crystal & symmetry & case & theory & remark & result \\
\hline
SrNiAl2 & R3m & (11-20) surface plane, film 4.2 angstroms in thickness & PBEsol+DMFT & - & theoretical bandgap energy 0.00 eV \\
Sc2Au2Zn3 & C2/m & neutral Sc on the Zn site (6-fold site), relative to the pure elements, supercell of 28 atoms & HSE & doubtful: it includes the strain energy of another functional's geometry & ΔEf 0.10 eV \\